crystal; space group; functional; result
Rh2AlBa5O11; Pnma; r2SCAN; "spin splitting between the valence band edges 0.36 eV; opposite-spin conduction band edge above the CBM 2.21 eV"
Tl3Se2O8; R-3m; r2SCAN+rVV10; electronic density of states at the Fermi level N(EF) 0.19 per eV per atom
CoFe2; P-3m1; r2SCAN; Co magnetic moment 2.04 Bohr magnetons
CaEu2MoO6; P21/c; r2SCAN; "unscreened plasma frequency 0.40 eV; vF,rms 0.56 ×10⁵ m/s; product of resistivity and mean free path 219 ×10⁻¹⁶ Ω m²; minimum plasma frequency 0.31 eV; highest plasma frequency ωp in any direction 0.52 eV; ρ × λ (best axis) 133 ×10⁻¹⁶ Ω m²"